DFT results

non-crystalline InGaZnO4 formed by cooling at 3 kelvin per picosecond, Zn atom (bonded to 5 O; 3.22 Å from the defect) at an O vacancy (charge +2; the missing O was bonded to 1 In, 1 Ga and 1 Zn; nearest metals Ga at 2.2 Å, In at 2.3 Å, Zn at 2.3 Å, Zn at 2.7 Å and Zn at 3.2 Å) | r²SCAN (remark: such values missed their lab check; a learned potential made the glass) | nuclear quadrupole coupling constant C_Q of ⁶⁷Zn: -11.1 MHz | electric field gradient asymmetry parameter: 0.28